First-principles data

| Compound | Symmetry | Theory | Remark | Result | experimental value |
|---|---|---|---|---|---|
| Cr (110)/baddeleyite-type ZrO2 (001) | - | r²SCAN+rVV10 | this method failed a lab check: a work of adhesion's change between two substrates | work of separation 2.18 J/m²; work of adhesion (at most twice the metal's surface energy) 2.18 J/m²; contact angle 108 degrees | - |
| LaOCl (001) grown on SrS (100) | - | r²SCAN+rVV10 | - | work of separation 0.689 J/m²; shortest distance across 2.83 Å; interface dipole 1.01 eV | - |
| Fm-3m Na2S(110) on Fm-3m Na2Te(110), fit 3 | - | r²SCAN+rVV10 with HSE06 band edges | - | valence offset (film less substrate) -0.453 eV; conduction offset (film less substrate) 0.413 eV | - |
| Na4AlSi7ON11 | P1 | r2SCAN | - | density 3.14 g/cm³; cohesive energy 5.37 eV/atom | - |
| ZrN (100) contact to ML GaSe | - | r²SCAN+rVV10 | the sheet didn't stay whole | unrelaxed work of separation 1.22 J/m²; spacing 2.89 Å; work function of the contact 2.20 eV; change of vacuum level on adding the sheet 1.66 eV | - |
| LaBr3 (11-20) grown on BaS (100) | - | r²SCAN+rVV10 | - | work of separation 0.194 J/m²; shortest distance across 3.43 Å; interface dipole 0.131 eV | - |
| C14 WBe2 | - | r2SCAN | - | density 10.75 g/cm³; energy above competing phases -97 meV/atom; cohesive energy 5.51 eV/atom; states at Fermi level 0.31 per eV per atom | density = 10.744 g/cm³ (X-ray density) |
| Si (001) covered by PtGe | - | r²SCAN with HSE06 band edges | - | electron barrier 0.551 eV; hole barrier 0.568 eV | - |
| Ni3Se2 (10-11) grown on SnF4 (001) | - | r²SCAN+rVV10 | this method failed a lab check: work of separation | work of separation 0.647 J/m² | - |
| film of TiN (100) on CsF (100) | - | r²SCAN+rVV10 with HSE06 band edges | this method failed a lab check: a barrier's change between two metals on one substrate | electron barrier 0.317 eV; hole barrier 7.03 eV | - |
| YPO4 (100) grown on cubic HfO2 (111) | - | r²SCAN+rVV10 with HSE06 band edges | - | valence offset (film less substrate) -0.550 eV; conduction offset (film less substrate) 1.89 eV | - |
| TiAl3 (112) grown on AlGaN2 (100) [wurtzite (11-20)] | - | r²SCAN+rVV10 | this method failed a lab check: work of separation | work of separation 2.68 J/m² | - |